First-principles data

Compound; Symmetry; System; Method; Remark; Result; expt.
InAu₃Sb₂; Cmcm; -; DFT-PBEsol; -; "reflectance at 589 nm 78.11 %; refractive index at 589 nm 1.764; extinction coefficient at 589 nm 4.958; extinction coefficient at 193 nm 1.852"; -
NiCN2; P63/mmc; on the lattice of PbCN2; DFT-HSE06; -; largest spin moment on one atom 1.734 μB; -
Co₂Ti₂SiGe; Pmc2₁; Pmc21 order with 25% unlike pairs; DFT-HSE06; -; density of states within about 0.4 eV of the Fermi level 0.503 states/eV per atom; -
ordered Ge₀.₅Si₀.₅O₂; Cmmm; on the lattice of SnSiO4; DFT-HSE06; -; elastic Debye temperature 758.9 K; -
VSe; P63/mmc; +1.2% biaxial strain in the (10-10) plane; HISS; not the ground state; net magnetic moment 1.50 μB/atom; -
Cu₄PbCdO₆; Pmm2; on the lattice of CaCdCu4O6; DFT-r2SCAN; -; "mean distance to the nearest neighbour 1.951 Å; mean distance from the Pb site to its 6 nearest neighbours 2.551 Å"; -
Y2TeS; P63/mmc; -; HSE03; -; lowest optical phonon at the zone centre (negative if imaginary) 76.62 cm⁻¹; -
potassium uranate; Cmmm; -; DFT-HSE06; -; lowest optical phonon at the zone centre (negative if imaginary) 68.63 cm⁻¹; -
SnS₂O₈; C2/m; at 2 GPa; r2SCAN+rVV10; -; volume 11.8 Å³/atom; -
Y₈AsP₃Sb₄; I4/mmm; -; DFT-HSE06; -; density of states within about 0.4 eV of the Fermi level 0.076 states/eV per atom; -
Zn₄CuCaBaGe₃; P4̄m2; -3% biaxial strain in the (001) plane; DFT-HSE06; -; theoretical band gap 0.00 eV; -
Zn₃CoTi₄; P4/mmm; -; DFT-r2SCAN; -; formation energy -0.23 eV/atom; -
SnPtLa; F4̄3m; -; DFT-r2SCAN; -; "density of states within about 0.2 eV of the Fermi level 1.864 states/eV per atom; mean Fermi velocity 1.704 10⁵ m/s"; -
chalcopyrite magnesium silicon nitride; I4̄2d; +2.4% biaxial strain in the (001) plane, other dimensions held; HSE06@PBE; -; theoretical band gap 4.77 eV; unstrained MgSiN2 (Pna21): band gap 5.6 eV (X-ray emission and absorption)
Pb3MgTeSSe2; C2/m; -; WC; -; theoretical smallest direct gap 0.743 eV; -
In₂NiSn; P3m1; -; DFT-PBEsol; -; formation energy 0.02 eV/atom; -
LaRuPtSi2; P4/nmm; -; DFT-HSE06; -; formation energy -1.16 eV/atom; -
BiCd₃Cl₃; Pm; -; DFT-PBEsol; without LO-TO splitting; highest zone-center phonon frequency 254 cm-1; -
Pb₆SSeTe₄; Cm; -; DFT-HSE06; -; theoretical smallest direct gap 1.062 eV; -
Nb5CN4; R-3m; -; PET-OMat-S (machine-learned potential); -; "elastic constant C44 140.3 GPa; Poisson's ratio (Hill average) 0.333; longitudinal speed of sound in a polycrystal 7.222 km/s; transverse speed of sound in a polycrystal 3.613 km/s; elastic Debye temperature 539.8 K"; -
SiO2; P6222; +0.8% uniaxial strain along [0001]; non-SCC DFTB (tight binding); -; "energy relative to the unstrained cell 0.255 meV/atom; uniaxial stress, positive in tension 0.791 GPa"; -
TaC; F-43m; -; DFT (LDA); -; "density of states within about 0.2 eV of the Fermi level 0.359 states/eV per atom; mean Fermi velocity 7.005 10⁵ m/s"; -
Ti5Te4; I4/m; -3% uniaxial strain along [110]; DFT-r2SCAN; doubtful: the average over energy may be far from the value at the Fermi level itself, and can even change the other way; density of states within about 0.2 eV of the Fermi level 0.721 states/eV per atom; -
CrB; Cmcm; +4.5% shear strain between [001] and [010]; DFT-PBEsol; -; "density of states within about 0.2 eV of the Fermi level 0.668 states/eV per atom; mean Fermi velocity 3.409 10⁵ m/s; energy relative to the unstrained cell 12.40 meV/atom; shear stress 10.75 GPa"; -
Ag₃BrI₂; Imm2; -; DFT-r2SCAN; -; volume 33.7 Å³/atom; -
Sn₄Cu₃Ag₉; Pm; -1.5% biaxial strain in the (010) plane; DFT-r2SCAN; doubtful; energy relative to the unstrained cell 3.515 meV/atom; -
PdLa₄O₈; Cmmm; -; DFT-r2SCAN; doubtful; mean electron effective mass 1.62 m_e; -
Ni₂PdCoMn₂; P4/mmm; at 4 GPa; DFT-PBEsol; -; net magnetic moment 1.78 μB/atom; -
Sr₄GeSeCl₂; P2/m; -; PBE0; -; "onset of strong absorption (10 per μm) 2.018 eV; reflectance at 589 nm 23.53 %; refractive index at 589 nm 2.757; extinction coefficient at 589 nm 0.555; refractive index at 193 nm 1.819; extinction coefficient at 193 nm 1.130"; -
CeK₃P₂S₈; P2₁/c; -; DFT-PBEsol; -; largest spin moment on one atom 0.925 μB; -
sulfur; C222₁; -; HSE06+D3(BJ); -; theoretical band gap 2.68 eV; S (native sulfur, Fddd): band gap 2.6 eV (approximate)
orthorhombic nickel germanide; Pnma; -1.5% uniaxial strain along [001]; DFT-r2SCAN; -; "longest distance from Ni to its first shell of neighbours 2.782 Å; mean transverse strain 0.451 %"; -